orthorhombic Sc7GeS5(001) surface in Cmcm, orthorhombic, top layer half a plane of S, then Sc, S and Sc
functional: r2SCAN meta-GGA
surface energy: 1.09 J/m²

cubic AuRb(110) surface in Pm-3m, cubic, top layer AuRb, then AuRb
functional: r2SCAN meta-GGA
surface energy: 0.21 J/m²